{"compound": "a-InGaZnO₄", "system": "O atom (bonded to 1 In, 1 Ga and 2 Zn; 3.94 Å from the defect) at an O vacancy holding one H (charge -1; as H on metal; the missing O was bonded to 1 In, 2 Ga and 1 Zn; nearest metals Ga at 2.0 Å, Zn at 2.0 Å, Ga at 2.2 Å, In at 2.4 Å and Zn at 3.3 Å)", "method": "DFT (r2SCAN)", "remark": "such values missed their lab check; a learned potential made the glass; it may ionize in a larger cell; metals trap two of the electrons, and in HSE06 such forms are almost never as stable as charge +1", "electric quadrupole coupling constant C_Q of the O-17 nucleus [MHz]": -1.91, "EFG asymmetry parameter η": 0.77}